Calculated properties

TaFeSi (Pnma, #62) | mBEEF | density of states within about 0.4 eV of the Fermi level 0.646 states/eV per atom
ScTaRuFe (F-43m, #216), substitutional Hf on the Ta site, 1/8 substitution | r2SCAN (remark: doubtful) | density of states within about 0.4 eV of the Fermi level 0.203 states/eV per atom